Calculated properties

Within rVV10, trigonal Y₂Ge₂Te₅ (P3̄m1) (P3̄m1 configuration, 43% heteroatomic pairs) is found to have a configurational energy relative to the ordered P3̄m1 structure containing 29% unlike pairs of 15.70 meV/atom.

trigonal Ge₂V₂Te₅ (P3m1) was studied in PET-OMat-S (machine-learned potential) (remark: doubtful: it includes the strain energy of another functional's geometry), where its configurational energy relative to the ordered P3̄m1 structure containing 29% unlike pairs equals -16.41 meV/atom.